FeScIrO6 in P-31c | r²SCAN+U | oxygen electric field gradient (Vzz): 8.51 ×10²¹ V/m² | ηQ(O): 0.41 | unsigned quadrupole coupling constant (QCC) of O: 5.27 MHz | highest O NQR frequency: 1.53 MHz
Pb3CrO6 in Cmc21 | r²SCAN+rVV10 | chromium electric field gradient (Vzz): -1.24 ×10²¹ V/m² | ηQ(Cr): 0.38 | unsigned quadrupole coupling constant (QCC) of Cr: 4.49 MHz | highest Cr NQR frequency: 2.30 MHz
GaCu2Ba in P6_3/mmc | DFT-r2SCAN | barium electric field gradient (Vzz): -17.9 ×10²¹ V/m² | ηQ(Ba): 0.00 | unsigned quadrupole coupling constant (QCC) of Ba: 102 MHz | highest Ba NQR frequency: 51.2 MHz | copper electric field gradient (Vzz): 6.31 ×10²¹ V/m² | ηQ(Cu): 0.00
ordered Mg0.5Hg0.5Te in C2/c | r²SCAN+rVV10 | magnesium electric field gradient (Vzz): -1.41 ×10²¹ V/m² | ηQ(Mg): 0.84 | unsigned quadrupole coupling constant (QCC) of Mg: 6.79 MHz | highest Mg NQR frequency: 1.84 MHz | tellurium electric field gradient (Vzz): 40.8 ×10²¹ V/m² | ηQ(Te): 0.15
AgRhSc4 in F-43m | DFT-r2SCAN | rhodium electric field gradient (Vzz): 8.00 ×10²¹ V/m² | ηQ(Rh): 0.00 | silver electric field gradient (Vzz): -2.82 ×10²¹ V/m² | ηQ(Ag): 0.00
Pd2Sr13 in P-1 | DFT-r2SCAN | palladium electric field gradient (Vzz): -0.51 ×10²¹ V/m² | ηQ(Pd): 0.26 | unsigned quadrupole coupling constant (QCC) of Pd: 8.13 MHz | highest Pd NQR frequency: 2.41 MHz
C12H13CsO9 in P-1 | r²SCAN+rVV10 | cesium electric field gradient (Vzz): -8.55 ×10²¹ V/m² | ηQ(Cs): 0.99 | unsigned quadrupole coupling constant (QCC) of Cs: 0.709 MHz | highest Cs NQR frequency: 0.136 MHz
Fe2MnTa3 in Cmmm | DFT-r2SCAN | manganese electric field gradient (Vzz): 0.48 ×10²¹ V/m² | ηQ(Mn): 0.06 | unsigned quadrupole coupling constant (QCC) of Mn: 3.79 MHz | highest Mn NQR frequency: 1.14 MHz
K2TlSeS in P21/m | r²SCAN+rVV10 | thallium electric field gradient (Vzz): 38.6 ×10²¹ V/m² | ηQ(Tl): 0.68 | selenium electric field gradient (Vzz): 33.0 ×10²¹ V/m² | ηQ(Se): 0.28 | sulfur electric field gradient (Vzz): 10.8 ×10²¹ V/m² | ηQ(S): 0.02
CoRhF6 in C2 | r²SCAN+U | cobalt electric field gradient (Vzz): 8.36 ×10²¹ V/m² | ηQ(Co): 0.12 | unsigned quadrupole coupling constant (QCC) of Co: 84.9 MHz | highest Co NQR frequency: 18.2 MHz | rhodium electric field gradient (Vzz): -20.9 ×10²¹ V/m² | ηQ(Rh): 0.37
InAg7Ba2 in P-4m2 | DFT-r2SCAN | barium electric field gradient (Vzz): -3.17 ×10²¹ V/m² | ηQ(Ba): 0.24 | unsigned quadrupole coupling constant (QCC) of Ba: 18.1 MHz | highest Ba NQR frequency: 9.12 MHz | indium electric field gradient (Vzz): -7.28 ×10²¹ V/m² | ηQ(In): 0.00
FeB4O7 in P2_1/m | r²SCAN+U | iron electric field gradient (Vzz): 23.0 ×10²¹ V/m² | ηQ(Fe): 0.05
Ga2NiNb6 in P-62m | DFT-r2SCAN | nickel electric field gradient (Vzz): 1.63 ×10²¹ V/m² | ηQ(Ni): 0.00 | unsigned quadrupole coupling constant (QCC) of Ni: 6.37 MHz | highest Ni NQR frequency: 3.18 MHz | gallium electric field gradient (Vzz): 5.70 ×10²¹ V/m² | ηQ(Ga): 0.00
Pd2GeSb in Pmc2_1 | DFT-r2SCAN | germanium electric field gradient (Vzz): 9.99 ×10²¹ V/m² | ηQ(Ge): 0.45 | unsigned quadrupole coupling constant (QCC) of Ge: 47.3 MHz | highest Ge NQR frequency: 7.76 MHz | antimony electric field gradient (Vzz): 9.47 ×10²¹ V/m² | ηQ(Sb): 0.72
Sn2AsSe in I41/amd | r²SCAN+rVV10 | tin electric field gradient (Vzz): -9.34 ×10²¹ V/m² | ηQ(Sn): 0.53 | arsenic electric field gradient (Vzz): -6.03 ×10²¹ V/m² | ηQ(As): 0.00 | unsigned quadrupole coupling constant (QCC) of As: 45.3 MHz | highest As NQR frequency: 22.7 MHz
NaGeCO7P in P2_1/m | DFT-r2SCAN | sodium electric field gradient (Vzz): 1.26 ×10²¹ V/m² | ηQ(Na): 0.85 | unsigned quadrupole coupling constant (QCC) of Na: 3.16 MHz | highest Na NQR frequency: 1.76 MHz | germanium electric field gradient (Vzz): -3.98 ×10²¹ V/m² | ηQ(Ge): 0.20
OsTiP in P-62m | DFT-r2SCAN | titanium electric field gradient (Vzz): -2.45 ×10²¹ V/m² | ηQ(Ti): 0.61 | unsigned quadrupole coupling constant (QCC) of Ti: 14.7 MHz | highest Ti NQR frequency: 3.02 MHz
C4H6Cl2CuN2O2 in Pc | r²SCAN+rVV10 | copper electric field gradient (Vzz): -9.41 ×10²¹ V/m² | ηQ(Cu): 0.24 | unsigned quadrupole coupling constant (QCC) of Cu: 50.1 MHz | highest Cu NQR frequency: 25.3 MHz
AlBa3O4F in Pnma | DFT-r2SCAN | aluminum electric field gradient (Vzz): -1.17 ×10²¹ V/m² | ηQ(Al): 0.31 | unsigned quadrupole coupling constant (QCC) of Al: 4.14 MHz | highest Al NQR frequency: 1.22 MHz | fluorine electric field gradient (Vzz): -1.14 ×10²¹ V/m² | ηQ(F): 0.99
Ga5IrY in P4/mmm | DFT-r2SCAN | yttrium electric field gradient (Vzz): -1.44 ×10²¹ V/m² | ηQ(Y): 0.00
Au2Pd3La in P6/mmm | DFT-r2SCAN | lanthanum electric field gradient (Vzz): 11.6 ×10²¹ V/m² | ηQ(La): 0.00 | unsigned quadrupole coupling constant (QCC) of La: 57.8 MHz | highest La NQR frequency: 12.4 MHz | palladium electric field gradient (Vzz): -9.04 ×10²¹ V/m² | ηQ(Pd): 0.84
SrAgAl2Si in Imm2 | DFT-r2SCAN | strontium electric field gradient (Vzz): 1.52 ×10²¹ V/m² | ηQ(Sr): 0.03 | unsigned quadrupole coupling constant (QCC) of Sr: 11.2 MHz | highest Sr NQR frequency: 1.87 MHz | silver electric field gradient (Vzz): -5.48 ×10²¹ V/m² | ηQ(Ag): 0.79
YGaI in P-3m1 | r²SCAN+rVV10 | iodine electric field gradient (Vzz): 1.73 ×10²¹ V/m² | ηQ(I): 0.00 | unsigned quadrupole coupling constant (QCC) of I: 28.7 MHz | highest I NQR frequency: 8.62 MHz
FeHf2F11 in Ibam | r²SCAN+U | iron electric field gradient (Vzz): 9.38 ×10²¹ V/m² | ηQ(Fe): 0.42 | hafnium electric field gradient (Vzz): -9.89 ×10²¹ V/m² | ηQ(Hf): 0.73 | unsigned quadrupole coupling constant (QCC) of Hf: 806 MHz | highest Hf NQR frequency: 163 MHz